First-principles data

Compound  System  Functional  Remark  Shortest axis of the pseudocubic unit cell [Å]  Median of the three pseudocubic lattice parameters [Å]  max(a_pc, b_pc, c_pc) [Å]
scandium-doped Hf0.5Zr0.5O2 in the polar Pca2_1 phase, Sc on 6.25% of cation sites with compensating V_O on 1.56% of O sites  clamped to the polar phase's (001) plane at +1% biaxial strain, in its own lowest orientation, one quasi-random Hf15Zr15Sc2O63 cell  PBEsol  not checked against measurements  5.008  5.084  5.285
tetragonal P42/nmc HfO2 with Be substituting 3.12% of the cation sites and charge-compensating vacancies on 1.56% of the O sites  clamped to the polar phase's (111) plane at 0% biaxial strain, in its own lowest orientation, one quasi-random Hf31BeO63 cell  LDA  not checked against measurements; the tetragonal cell is distorted, and is tetragonal only on average  5.003  5.021  5.107
monoclinic P21/c ZrO2 doped with 12.5% Ge on the cation sites  stress-free, one quasi-random Zr28Ge4O64 cell  r2SCAN  not checked against measurements; the monoclinic phase is strongly distorted  5.116  5.123  5.373
monoclinic (P21/c) HfO2 with Y on 12.5% of the cation sites and compensating vacancies on 3.12% of the O sites, with the dopants filling adjacent cation planes in turn, normal to the polar phase's a axis  stress-free, Hf28Y4O62 cell  LDA  -  5.100  5.149  5.255